Calculated properties

crystal & space group & case & method & remark & result \\
\hline
Au$_{3}$TiMg$_{2}$ & P4/mmm & - & HSE06 & - & near-Fermi-level density of states (DOS, window half-width ≈ 0.2 eV) 0.356 states/eV per atom; spin polarization near the Fermi level 3.78 %; maximum site-projected spin moment 1.016 Bohr magnetons \\
NbMoO5 & P4/nmm & - & HSE06 & - & near-Fermi-level density of states (DOS, window half-width ≈ 0.4 eV) 0.264 states/eV per atom \\
UPAs & P4/nmm & (100) surface, 9.5 Å film & MVS & - & calculated energy band gap 0.0 eV \\
YB & Cmcm & (100) surface, 3.5 Å film & PBEsol & - & γ$_{surf}$ 1.7 J m-2 \\
Zn$_{2}$BaSi$_{2}$O$_{7}$ & Cmcm & Hg$_{Zn}$ center, 25% Hg & HSE06 & - & calculated largest E$_{g}$ near the Fermi energy 4.330 eV; calculated HOMO-LUMO gap 4.330 eV \\
Ni6Cu5Al & Immm & - & EAM (force field) & - & lowest ω$_{opt}$(Γ) (< 0 if imaginary) 108.5 1/cm \\
ZrCo2BSi & I4mm & C substituting for B, 1 in 5 & r²SCAN & - & energy of substitution 1.3 eV \\
Ag$_{2}$BaGe$_{2}$ & I4/mmm & Ga$_{Ge}$ center, 10% Ga & r²SCAN & - & unit-cell parameter a 4.639 Å; lattice parameter c 10.69 Å; doped-site bond distance d$_{avg}$, averaged over the 5 nearest neighbours 2.658 Å; volume change per atom 0.073 % \\
InNb$_{4}$C$_{2}$P & P$\bar{6}$m2 & (11$\bar{2}$0) surface, 8.0 Å film & HSEsol & - & calculated energy band gap 0.0 eV \\
Ni3CuAl4 & Pmmm & Au substituting for Cu, 1 in 4 & LDA (VWN) & - & near-Fermi-level density of states (DOS, window half-width ≈ 0.4 eV) 0.337 states/eV per atom \\
Al$_{4}$Cu$_{2}$Co & R$\bar{3}$m & (11$\bar{2}$0) surface, 6.9 Å film & PBEsol & - & net magnetic moment μ 0.1 μ_B/atom \\
β-lutetium disilicate & - & Se$_{Si}$ center, 1 in 6 & r2SCAN+D3(BJ) & - & energy of substitution 8.1 eV \\
TaCa$_{5}$N$_{4}$F$_{2}$ & Amm2 & - & r2SCAN+SOC & doubtful: a missing or small moment may come from starting with too little spin, or none & near-Fermi-level density of states (DOS, window half-width ≈ 0.4 eV) 0.197 states/eV per atom \\
ordered InCl$_{0.25}$I$_{0.75}$ & Cmmm & Pd$_{In}$ center (next to 1 Cl and 5 I), 1 in 16 & r²SCAN & - & total spin magnetic moment of the cell 1 Bohr magnetons; maximum site-projected spin moment 0.592 Bohr magnetons \\
Bi$_{2}$RhZr$_{6}$ & P$\bar{6}$2m & Ge$_{Bi}$ center, 1 in 6 & HSE06 & - & energy of substitution -0.6 eV \\
ordered LaZnAl$_{0.75}$In$_{0.25}$ & Pm & - & PBEsol & - & volume 23 Å3/atom \\